DFT results

With WC, we obtain for NiSb4Te7 (space group P-3m1) (at 6 GPa) (remark: doubtful: the average over energy may be far from the value at the Fermi level itself, and can even change the other way) a density of states within about 0.4 eV of the Fermi level of 0.452 states/eV per atom. With MS-B86bl, we obtain for HgFeC4N4S4 (space group I-4) a density of states within about 0.4 eV of the Fermi level of 0.197 states/eV per atom, a spin polarisation near the Fermi level of -100 % and a largest spin moment on one atom of 3.508 μB. With rev-vdW-DF2, we obtain for Nb3PtS8 (space group P-3m1) a density of states within about 0.4 eV of the Fermi level of 0.437 states/eV per atom. With DFT (LDA), we obtain for Hf3WO8 (space group P-4m2) a density of states within about 0.4 eV of the Fermi level of 0.322 states/eV per atom. Calculations on AgIn8Bi2 (space group C2/m) (-1.2% biaxial strain in the (100) plane) with DFT-PBEsol yield a density of states within about 0.4 eV of the Fermi level of 0.451 states/eV per atom and a mean in-plane stress, positive in tension of -0.450 GPa. With DFT-PBEsol, we obtain for Ir2Ni12CuAg (space group Cmmm) a density of states within about 0.4 eV of the Fermi level of 1.546 states/eV per atom, a spin polarisation near the Fermi level of -33.42 % and a largest spin moment on one atom of 0.563 μB. Calculations on Mo2W2PdPt7 (space group Pmm2) with DFT (LDA) yield a density of states within about 0.4 eV of the Fermi level of 0.569 states/eV per atom. With DFT (LDA), we obtain for W6Si3C2N (space group P2) (+0.5% biaxial strain in the (001) plane) a density of states within about 0.4 eV of the Fermi level of 0.480 states/eV per atom. With rev-vdW-DF2, we obtain for LiFeI4 (space group P2/m) (no spin) a density of states within about 0.4 eV of the Fermi level of 1.218 states/eV per atom and an energy relative to the ferromagnetic start of 281.2 meV per Fe atom. Calculations on Ba3Al2GeSi (space group Imm2) with DFT-PBEsol yield a density of states within about 0.4 eV of the Fermi level of 0.526 states/eV per atom. Calculations on Ti8AgPdZn2 (space group I4/mmm) (+0.5% uniaxial strain along [001]) with HISS yield a density of states within about 0.4 eV of the Fermi level of 0.386 states/eV per atom. With optPBE-vdW, we obtain for Ti5Mo3C2N2 (space group C2) (+4.5% shear strain between [100] and [010]) a density of states within about 0.4 eV of the Fermi level of 0.662 states/eV per atom, an energy relative to the unstrained cell of 6.951 meV/atom and a shear stress of 3.985 GPa. Calculations on In2Al4N3As3 (space group Cm) with hybrid DFT (HSE06) yield a density of states within about 0.4 eV of the Fermi level of 0.036 states/eV per atom. With AM05, we obtain for PtNiSi2 (space group Pm) a density of states within about 0.4 eV of the Fermi level of 0.291 states/eV per atom. Calculations on Sr3Ag2Zn2P4 (space group P-3m1) (+2.4% biaxial strain in the (10-10) plane, other dimensions held) with DFT-PBEsol yield a density of states within about 0.4 eV of the Fermi level of 0.105 states/eV per atom, an energy relative to the unstrained cell of 10.65 meV/atom and a mean in-plane stress, positive in tension of 3.240 GPa. Calculations on Mn3Zn11 (space group Immm) (-3% biaxial strain in the (001) plane) with DFT-PBEsol yield a density of states within about 0.4 eV of the Fermi level of 0.510 states/eV per atom, a spin polarisation near the Fermi level of -25.09 %, a largest spin moment on one atom of 3.120 μB and a mean in-plane stress, positive in tension of -6.866 GPa. Calculations on CaTi2O4 (space group Cmcm) (+4.5% shear strain between [100] and [001]) with WC yield a density of states within about 0.4 eV of the Fermi level of 0.438 states/eV per atom. With DFT-PBEsol, we obtain for Ag3NpO4 (space group Fmmm) (remark: doubtful) a density of states within about 0.4 eV of the Fermi level of 0.485 states/eV per atom and a spin polarisation near the Fermi level of 83.79 %. With DFT-PBEsol, we obtain for In8Sb2AsP3 (space group Pm) a density of states within about 0.4 eV of the Fermi level of 0.354 states/eV per atom, a shear modulus (Hill average) of 26.01 GPa, a Young's modulus (Hill average) of 68.17 GPa, a Poisson's ratio (Hill average) of 0.310, a longitudinal speed of sound in a polycrystal of 3.779 km/s and a transverse speed of sound in a polycrystal of 1.982 km/s. Calculations on Pt3Pd2In (space group Fddd) (-2% biaxial strain in the (001) plane) with TASK yield a density of states within about 0.4 eV of the Fermi level of 0.763 states/eV per atom. With DFT-PBEsol, we obtain for V6Cr2Mo3In (space group Immm) (at 6 GPa) a density of states within about 0.4 eV of the Fermi level of 0.793 states/eV per atom. With DFT (r2SCAN), we obtain for Zr4Ni5Ag3Sn4 (space group P-43m) (on the lattice of Zr4Ag3Pd5Sn4) a density of states within about 0.4 eV of the Fermi level of 0.392 states/eV per atom. With hybrid DFT (HSE06), we obtain for Zr3Co4Ge2Si2 (space group Immm) a density of states within about 0.4 eV of the Fermi level of 0.374 states/eV per atom. With DFT (r2SCAN), we obtain for Co6NiSn2Si2 (space group P3m1) (on the lattice of Co6NiGe2Si2) a density of states within about 0.4 eV of the Fermi level of 0.642 states/eV per atom, a spin polarisation near the Fermi level of -26.84 % and a largest spin moment on one atom of 1.501 μB. With DFT (LDA), we obtain for VOBr2 (space group Immm) (no spin) a density of states within about 0.4 eV of the Fermi level of 0.626 states/eV per atom. With DFT (r2SCAN), we obtain for Ba2AgB2S6 (space group C2/m) a density of states within about 0.4 eV of the Fermi level of 0.134 states/eV per atom. With HSE06+D3(BJ), we obtain for Ge4SSe6Te (space group P3m1) a density of states within about 0.4 eV of the Fermi level of 0.180 states/eV per atom. Calculations on TiCoSi (space group Pnma) (+2% uniaxial strain along [100]) with vdW-DF3-opt2 yield a density of states within about 0.4 eV of the Fermi level of 0.757 states/eV per atom. With DFT (r2SCAN), we obtain for Ti2FePtNi4Pd4 (space group P1) (on the lattice of Mn2FePtNi4Pd4) a density of states within about 0.4 eV of the Fermi level of 0.472 states/eV per atom, a spin polarisation near the Fermi level of -45.34 % and a largest spin moment on one atom of 3.442 μB. Calculations on Ta4ReTe10 (space group Cm) with DFT-PBEsol yield a density of states within about 0.4 eV of the Fermi level of 0.520 states/eV per atom. With DFT-PBEsol, we obtain for Fe5Ge3 (space group I4/mcm) a density of states within about 0.4 eV of the Fermi level of 0.881 states/eV per atom, a spin polarisation near the Fermi level of -54.43 % and a largest spin moment on one atom of 1.992 μB. When Fe5Ge3 (B8_2, P63/mmc) is measured, the ordered moment is 1.9 μB (for Fe, 0 K, 2d site). With rMS-RPBEl, we obtain for AgPAsN (space group C2) a density of states within about 0.4 eV of the Fermi level of 0.059 states/eV per atom.